With rev-vdW-DF2, we obtain for CH2CHCHC adsorbed on the Rh(111) surface a minimum bond length from adsorbed-species carbon to surface rhodium of 1.96 Å, a r_max(C–C), adsorbate-internal bonds of 1.47 Å and a length of the longest C-H bond within the adsorbed species of 1.10 Å.